First-principles data

Formula & Symmetry & System & Theory & Remark & Result \\
\hline
CsLaCdTe3 & Cmcm & - & r2SCAN+rVV10 & - & calculated max. energy gap near E$_{F}$ 2.121 eV; calculated gap between the highest occupied and lowest unoccupied levels 2.121 eV \\
RbAuS$_{2}$ (100) & #63 & film 14.2 angstroms in thickness & r²SCAN & - & calculated bandgap energy 0.6 eV \\
ordered In$_{0.375}$Ga$_{0.625}$P & #8 & - & r²SCAN & - & a-axis lattice constant 6.879 Å; b 3.972 Å; c-axis lattice parameter 26.18 Å \\
IrRh4 & I4/m & (110) surface, 4.2 Å film & HSE & - & WF 4.2 eV \\
Mn$_{2}$NiO$_{8}$ & #147 & - & DFT-LDA & doubtful: it includes the strain energy of another functional's geometry & formation energy from the elements -1.4 eV per atom \\
LaRhPdSbAs (100) & #129 & film 13.4 angstroms in thickness & r2SCAN+SOC & doubtful: it includes the strain energy of another functional's geometry & surface energy σ 1.1 J/m² \\
HfNbC & #8 & - & optB86b-vdW & - & N(E) within ~0.4 eV of E$_{F}$ 0.676 states/eV per atom \\
LaIrRhSb2 & P4/nmm & (100) surface, 9.1 Å film & r2SCAN+SOC & - & N(E) within ~0.2 eV of E$_{F}$ 0.582 states/eV per atom \\